α-AlF3(01-12) at the pentacoordinated surface site, ligand transfer F* + BCl3 → Cl* + BFCl2, which hands Cl to a top Al atom (originally bonded to 5 F), 1.92 nm² supercell | r²SCAN+rVV10 | ΔZPE_ads (before reaction) 0.03 eV
Al(NMe2)3 adsorbed on bare Ge(100), with buckled dimers (p(2×2)), adsorbed as the whole molecule, 0.78 per square nanometre | HSE06-D3//r²SCAN+rVV10 (remark: the same calculation in r2SCAN+rVV10 missed its lab check; counts from the monomer, though the vapour can be largely dimers) | energy of adsorption, negative when adsorption is favorable -2.85 eV
low-density amorphous InGaZnO4 (5.24 g/cm³), In atom (bonded to 5 O at 2.06 to 2.23 Å), defect-free quenched configuration #1 | HSE06 on r²SCAN geometries (remark: such values missed their lab check, which had only other elements; a learned potential made the glass) | C_Q(¹¹⁵In) 211 MHz
bond scission of adsorbed CCO that gives C2* and O* on molybdenum (111) | r²SCAN+rVV10//rev-vdW-DF2 (remark: not checked against measurements) | reaction energy with each species adsorbed separately -1.18 eV
Al(C2H5)3I* + TaI4* → Al(C2H5)2I* + Ta(C2H5)I4* on Al3Ta(110) (Al termination) | rev-vdW-DF2 (remark: this method missed its lab check) | reaction barrier referenced to the separately adsorbed reactants 1.50 eV
surface-hydroxylated m-ZrO2(-111) (4.5 OH_br/nm²), O atom (in C2H3O2; bonded to C; accepting 2 H bonds from O) of reacted acetic acid (split into C2H3O2 (on Zr) and H (on O)), 0.75 nm⁻² coverage | HSE06 ΔSCF on r²SCAN+rVV10 geometries (remark: not checked against measurements; other products may be lower) | ΔBE(O 1s) vs. O bonded to C in AcOH(g) -1.76 eV
symmetric [010] tilt grain boundary on the (501) plane in beta-tin | r2SCAN (remark: not checked against measurements) | work of separation of the perfect crystal along the grain boundary planes 0.93 J m⁻²
gaseous GeMeI, name: iodo(methyl)germanium | B2GP-PLYP-D3(BJ)//ωB97X-D3(BJ) (remark: not checked against measurements; probably a little low, as the bonds to iodine come out too short) | E(neutral) − E(anion) with both at the neutral equilibrium geometry 1.04 eV | anion VDE 1.32 eV
AlCl3 adsorbed on bare bixbyite-structured In2O3(111), adsorbed as the whole molecule, 0.56 per square nanometre | ωB97M-V//r²SCAN+rVV10 (remark: not checked against measurements) | adsorption energy relative to ½ Al2Cl6 -2.76 eV
cassiterite (SnO2), Pt_i | G₀W₀@r²SCAN + r²SCAN relaxation energies (remark: a lower state may be missing; spin-orbit coupling matters here, and is left out; less sure for a partly filled d or f shell; an unsure finite-size correction; a charge may not be stable; the host's gap may be too narrow; not converged with the cell's size; not checked against measurements) | charge-state transition level (3+/2+) referenced to the VBM 1.67 eV
amorphous SiO2 surface bearing 4.1 OH groups per nm², inhibitor layer of 3-hexyne (bound by hexyne + H* → C6H11*), surface cell area 1.45 nm² | ωB97M-V//r²SCAN+rVV10 (remark: r2SCAN+rVV10 missed its lab check on layers' densities and losses; one patch of a glass that a learned potential made; the slab has a lower form; this layer may not form) | saturation packing density, limited by available sites or by a loss of over 0.7 eV in energy gain relative to the first molecule 3.4 molecules per nm²
hydroxylated (0001) surface of α-Al2O3 with a bridging OH density of 15.3 nm⁻², In atom (bonded to 3 C, and to O of the surface) of intact adsorbed InMe3, 0.73 nm⁻² coverage | PBEsol ΔSCF on r²SCAN+rVV10 geometries (remark: its lab check passed, but had no case like this; its calibration, in a metal, may not carry over) | In 3d5/2 BE (vs. E_vac of the adsorbate-free surface, one-point calibration to experiment) 448.44 eV
ZnO in #186, basal 90° Shockley partial, Burgers vector 1/3⟨1-100⟩, line along ⟨11-20⟩, glide plane (0001), core structure: glide set, unreconstructed, dipole array with cores 15 Å apart | dielectric-dependent r²SCAN hybrid on r²SCAN geometries (remark: the same calculation in HSE06 missed its lab check; the cell has little or no gap, so it may not be converged; an electronic state is unsure) | HOMO position above bulk Ev, both cores considered, bulk bandgap 3.36 eV 1.84 eV | lowest unoccupied state above the bulk valence band maximum, over both dislocation cores, for a bulk band gap of 3.36 eV 2.44 eV
SnS-structured monolayer GeS, at -2% strain along the armchair axis with the other axis held, uniform polarization reversal at fixed lattice | r2SCAN (remark: not checked against measurements) | energy barrier for polarization reversal 603.77 meV per 4-atom cell
monoclinic HfO2 in #14, Al_Hf, charge +1, spin 1, about C1 symmetry, nucleus: O with 3 Hf at 2.14 to 2.20 Å, 2.6 Å from the atom with the most spin | HSE06 (remark: a lower, rearranged state exists) | principal component of A(¹⁷O) with the smallest absolute value 33.6 MHz | intermediate-magnitude principal value of the ¹⁷O hyperfine tensor 34.2 MHz | largest-magnitude principal value of the ¹⁷O hyperfine tensor -143 MHz | A_iso^core(¹⁷O) 50.5 MHz
gas-phase dissociative ionization e⁻ + HfCpMe2 → HfMe2 + Cp⁺ + 2 e⁻ | CCSD(T)//ωB97X-D3(BJ) (remark: not checked against measurements; the spin-orbit correction may lower a closed shell slightly too much) | thermodynamic energy threshold E_thr at 0 K 12.77 eV
GaN, nearest-neighbor H_i–P_N pair, charge 0, spin 1/2, about Cs symmetry, nucleus: Ga with 4 N at 1.91 to 1.96 Å, 4.21 Å from the atom with the most spin, mean of 2 alike | PBEsol on HSE06 geometries (remark: this charge is never the stable one; the isotropic part lacks core polarization) | A_iso(⁶⁹Ga) 45.6 MHz | ⁶⁹Ga anisotropic hyperfine parameter b (A∥ = a + 2b) 2.36 MHz
wurtzite GaN with Yb on 8.33% of the cation sites, stress-free, one quasi-random Ga44Yb4N48 cell | HSE06 on r²SCAN+rVV10 geometries (remark: this method missed its lab check; 4f levels left out) | calculated band gap Eg (counting any defect levels) 3.25 eV
the reaction RuO* → Ru* + O* on Al-terminated RuAl(100) | harmonic transition-state theory on r²SCAN+rVV10//rev-vdW-DF2 (remark: the same calculation in rev-vdW-DF2 missed its lab check on barriers; the program warned about an electronic state) | 200 °C forward rate constant, log10(k/s⁻¹) 7.3 | 300 °C forward rate constant, log10(k/s⁻¹) 8.3 | 400 °C forward rate constant, log10(k/s⁻¹) 9.0 | log10 of the backward rate constant in site⁻¹ s⁻¹ at 300 °C and unit coverages 6.0
interstitial Cl in amorphous In-Ga-Zn oxide (In:Ga:Zn = 2:1:2), at a site where it rests at charge -1 as a chloride ion, with Cl bonded to Zn at 2.53 Å, In at 2.57 Å, Zn at 2.66 Å, Fermi level at the conduction band minimum, against ½Cl2 | DD-PBE0 (remark: a learned potential made the glass; not checked against measurements; one site in one model) | formation energy of the defect in the -1 charge state -0.78 eV
bare C54-TiSi2(001), reaction [C4H9S]* + Hf(NMe2)4 → NMe2* + [C4H9S]Hf(NMe2)3 (Hf(NMe2)4 = tetrakis(dimethylamido)hafnium) at a full inhibitor layer of butanethiol (bound by BuSH → C4H9S* + H*; 5.1 per nm²), less one molecule per cell,, 1.57 nm² cell, gas at 10 Pa | transition-state theory on rev-vdW-DF2//r²SCAN+rVV10 (remark: not checked against measurements; from a constrained structure, not a true saddle; the slab has a lower form; the true top may be higher; with estimated vibrations) | Arrhenius activation energy for reaction from the adsorbed state (250 °C) 2.47 eV | log k (base 10, k in s⁻¹) for the surface reaction from the adsorbed state at 250 °C -15.7 | lg of the reactive collision probability at the surface at 250 °C -29.3
solid Al(py)Cl3, molecular crystal, space group P21/c, 4 formula units per primitive cell, hypothetical packing copied from the Ga analogue | rev-vdW-DF2 (remark: this method missed its lab check on differences between like compounds; this functional's sublimation energies depend on the pseudopotentials) | static energy of sublimation ΔE_sub, phonons and molecular vibrations excluded 115.5 kJ mol⁻¹ | subl. enthalpy (298 K, ΔE_static − 2RT approximation) 110.6 kJ mol⁻¹ | ΔE (crystal → unrelaxed gas-phase molecules) 123.4 kJ mol⁻¹ | single-molecule energy change on optimisation in vacuo from the solid-state geometry -7.9 kJ mol⁻¹
reaction Co(Me-amd)2(g) + 4 SiH2I2(g) → CoSi2(s) + 2 CH3NC(CH3)NCH2(g) + 2 SiI4(g) + 5 H2(g), Me-amd: N,N'-dimethylacetamidinate | rev-vdW-DF2 (remark: this method missed its lab check, putting depositions too far uphill) | reaction energy (electronic) -0.15 eV | reaction free energy at 200 °C with each gas at 1 bar -2.40 eV | reaction free energy at 300 °C with each gas at 1 bar -2.77 eV | reaction free energy at 400 °C with each gas at 1 bar -3.16 eV
H_O (one H on an O site) in amorphous In-Ga-Zn oxide with In:Ga:Zn = 1:1:4, site-averaged | HISS (remark: a learned potential made the glass; not checked against measurements; in r2SCAN it would probably ionise first at some sites) | Ea,min of the single hop from H on metal to hydroxyl, q = +1 1.65 eV | lowest Em for one H jump from metal to metal, charge +1 1.94 eV
Si, nearest-neighbor Fe_i–Al_Si pair, charge 0, spin 3/2, about Cs symmetry, nucleus: Si with 3 Si at 2.34 to 2.35 Å, 1 Al at 2.47 Å and 1 Fe at 2.76 Å, 2.76 Å from the atom with the most spin, mean of 2 alike | r²SCAN on HSE06 geometries | Voronoi spin population of the atom 0.000 electrons
surface-bound OH on the (211) facet of iridium, supercell area of 1.09 nm² | rev-vdW-DF2 | average formation energy per adsorbate with respect to H2O and H2 gases, 0.9 adsorbates/nm² -0.68 eV | average formation energy per adsorbate with respect to H2O and H2 gases, 3.7 adsorbates/nm² -0.52 eV | average formation energy per adsorbate with respect to H2O and H2 gases, 5.5 adsorbates/nm² -0.43 eV | average formation energy per adsorbate with respect to H2O and H2 gases, 12.8 adsorbates/nm² -0.23 eV | average formation energy per adsorbate with respect to H2O and H2 gases, 14.6 adsorbates/nm² -0.13 eV | average formation energy per adsorbate with respect to H2O and H2 gases, 16.4 adsorbates/nm² -0.04 eV
wurtzite ZnO doped with 66.7% Mg on the cation sites, Mg32Zn16O48 SQS (one configuration), (0001) film strained biaxially by -2%, homogeneous +P to -P or reverse switching through the layered hexagonal structure | LDA (remark: the same calculation in r2SCAN+rVV10 missed its lab check; real films switch at far lower fields) | intrinsic switching field from the maximum slope of the energy path, forward 32.3 MV/cm | backward intrinsic coercive field (maximum-slope estimate from the switching path) 32.3 MV/cm
H-covered Si(001)-2×1, neutral N atom on Si's site, 2.36 nm² cell | HSE06-D3(BJ)//r²SCAN+rVV10 (remark: r2SCAN+rVV10 missed its lab check; includes a rearrangement of the surface; its electronic state is in doubt) | segregation energy from the ninth atomic layer to the top atomic layer (negative if favourable) -0.81 eV
gaseous RuH2⁺, quartet, rearranged, cation of: ruthenium dihydride | ωB97X-D3(BJ) | minimum internuclear distance r_min(Ru–H) 1.803 Å | angle subtended at Ru by two H atoms 26 degrees
GaSb in #216, Sb on Ga's site at the intrinsic stacking fault on (111), net charge 0 e | PBEsol on r²SCAN geometries (remark: not checked against measurements) | E_seg at the site nearest the fault plane, negative for binding -0.213 eV
gaseous RuO4, name: ruthenium tetroxide | B2GP-PLYP-D3(BJ)//ωB97X-D3(BJ) (remark: not checked against measurements; the double hybrid and the other functionals disagree) | adiabatic ionization potential 13.53 eV | anion VDE 2.03 eV
clean Ru(0001) surface, surface Ru atom (bonded to 9 Ru, and to C of the adsorbate; level with the adsorbate-free surface's top heavy atom) beside the adsorbed product of the step aniline → NHPh* + H* (aniline dissociates at a bond to H), 0.99 nm⁻² coverage | r²SCAN on r²SCAN+rVV10 geometries (remark: the product may have lower forms) | Bader atomic charge q(Ru) in the electronic ground state 0.10 e | Bader charge of Ru with the core hole (hole charge included) -0.20 e